Computed values

Q: What does r2SCAN meta-GGA give for dhcp yttrium?
A: The reflectance at 450 nm is 49 %, the reflectance at 550 nm is 53 %, the reflectance at 633 nm is 52 % and the reflectance at 650 nm is 52 %.

Task: estimate the r2SCAN meta-GGA result for Zr<sub>2</sub>TiRu<sub>3</sub> [P4/mmm, #123].
Answer: 4d-projected local density of states at the Fermi level per eV per zirconium atom 0.22, 3d-projected local density of states at the Fermi level per eV per titanium atom 0.29 and 4d-projected local density of states at the Fermi level per eV per ruthenium atom 0.15

Task: estimate the r²SCAN+U result for CsPuCl<sub>5</sub> [Immm, #71].
Answer: calculated minimum direct band gap 1.57 eV and calculated E<sub>g</sub> (with SOC) 1.33 eV

Q: What does r²SCAN+rVV10 give for Rb3Ca2US6 [C2/m]?
A: The electron effective mass m<sub>n</sub>* (density of states) is 7.8 m_0, the CB effective density of states at room temperature is 5.4e+20 cm⁻³, the splitting between the lowest CB and the next like-spin CB is 0.00 eV, the energy distance to the bottom of the conduction band of opposite spin is 0.40 eV, the hole DOS effective mass is 23 m_0 and the effective density of states in the valence band at room temperature is 2.8e+21 cm⁻³.

Task: estimate the r2SCAN meta-GGA result for BaMg<sub>2</sub>PdGa [P4/mmm, #123].
Answer: maximum ρλ over the transport axes 38.6 ×10⁻¹⁶ Ω m² and charge-current spin polarization P<sub>j</sub> 24 %

Task: estimate the r²SCAN+rVV10 result for Co3AuSb12 [R-3].
Answer: number of electrons in occupied 3d states per Co atom 8.0, cobalt 3d band centre (filled states only, Fermi level at zero) -2.22 eV, number of electrons in occupied 5d states per Au atom 9.5, gold 5d band centre (filled states only, Fermi level at zero) -6.05 eV, number of electrons in occupied 5s states per Sb atom 1.7 and antimony 5s band centre (filled states only, Fermi level at zero) -9.81 eV

Q: What does r2SCAN meta-GGA give for Mg<sub>7</sub>Pd<sub>2</sub>Ga<sub>2</sub> [C2/m, #12]?
A: The G is 37.1 GPa, the tensile modulus is 93.7 GPa, the Poisson's ratio is 0.26, the density is 4.29 g/cm^3, the bulk modulus is 66.2 GPa and the universal anisotropy index A^U is 0.47.

Task: estimate the r²SCAN+U result for AgCu<sub>3</sub>F<sub>6</sub> [C2/m, #12].
Answer: avg. Bader charge (Ag) 0.80 e, avg. Bader charge (Cu) 1.22 e and avg. Bader charge (F) -0.74 e